First-principles data

[r²SCAN+U] Tl3Zn2MnF9 (space group P-3m1): Mn 3d electron count per atom (filled states) = 5.1, band center ε_3d − E_VBM of occupied Mn states = -1.75 eV, F 2p electron count per atom (filled states) = 5.7, band center ε_2p − E_VBM of occupied F states = -3.94 eV
[r2SCAN] La2Pt4In3Sn (space group P-4m2): La 5d electron count per atom (filled states) = 1.9, occupied La 5d band centre relative to EF = -2.49 eV, La 4f electron count per atom (filled states) = 0.2, occupied La 4f band centre relative to EF = -1.83 eV, Pt 5d electron count per atom (filled states) = 9.0, occupied Pt 5d band centre relative to EF = -3.27 eV